Simulation summary

crystal, case, functional, remark, result
OH-terminated amorphous SiO₂ (4.1 OH nm⁻²), "reaction O-H* + Mo(cht)(CO)3 → O-Mo(CO)3(cht·H)* (Mo(cht)(CO)3 = tricarbonyl(cycloheptatriene)molybdenum) at a full inhibitor layer of acetic acid (bound by AcOH + OH* → C2H3O2* + H2O; 3.4 per nm²), supercell area of 1.45 nm²", r2SCAN+rVV10, one patch of a glass that a learned potential made; the slab has a lower form, Bader charge of the reacting O atom at the transition state -1.52 e; Bader charge of the reacting H atom at the transition state 0.41 e; Bader charge of the reacting Mo atom at the transition state 1.39 e; Bader charge of the reacting C atom at the transition state -0.27 e
amorphous Al2O3 with 7.2 OH per nm², "reaction O-H* + MoO2Cl2 → O-MoO2Cl* + HCl at a full inhibitor layer of 1,2,4-triazole (bound by triazole + OH* → C2H2N3* + H2O; 2.7 per nm²), less one molecule per cell,, 1.11 nm² cell", r2SCAN+rVV10, one patch of a glass that a learned potential made; the slab has a lower form, Bader charge of the reacting O atom at the transition state -1.26 e; Bader charge of the reacting H atom at the transition state 0.52 e; Bader charge of the reacting Mo atom at the transition state 2.57 e; Bader charge of the reacting Cl atom at the transition state -0.65 e
OH-terminated amorphous HfO₂ (6.7 OH nm⁻²), "reaction Hf(NEtMe)4 → HfC12H32N4(H)* (in which the surface's O-H bond parts, with what it took from the surface in brackets; Hf(NEtMe)4 = tetrakis(ethylmethylamido)hafnium) at a full inhibitor layer of acetylacetone (enol) (bound by Hacac + OH* → C5H7O2* + H2O; 3.3 per nm²), less one molecule per cell,, supercell area of 1.19 nm²", r2SCAN+rVV10, one patch of a glass that a learned potential made, Bader charge of the reacting O atom at the transition state -1.31 e; Bader charge of the reacting H atom at the transition state 0.55 e; Bader charge of the reacting Hf atom at the transition state 2.41 e; Bader charge of the reacting N atom at the transition state -1.23 e